First-principles data

- TaLaCaO4F2 (space group P-1, #2): DFT-HSE06 theoretical minimum direct band gap 6.14 eV
- In8NiSe6 (space group Pnnm, #58): r2SCAN+rVV10 magnetization M 0.0 Bohr magnetons per atom
- Os2La4Si2SbO2Br (space group P4/nmm, #129): r2SCAN+rVV10 incompressibility 79 GPa
- Ni4GaAl3 (space group Im-3m): DFT-r2SCAN theoretical density 6.82 g cm⁻³, energy relative to the most stable decomposition products 14 meV/atom, cohesive energy (E_coh) 4.62 eV atom⁻¹, D(EF) 0.39 per eV per atom